crystal & theory & energy above hull [meV/atom] & density [g/cm³] \\
\hline
orthorhombic chromium molybdate & r2SCAN+U & 0.0 & 3.55 \\